Computed values

[PET-OMat-S+D3(BJ) (machine-learned potential)] SnZrS4 (P2/m) (remark: without LO-TO splitting): highest zone-center phonon = 332 cm-1
[MACE-MPA-0 (machine-learned potential)] InScY2N4 (I-4m2) (remark: without LO-TO splitting): highest zone-center phonon = 477 cm-1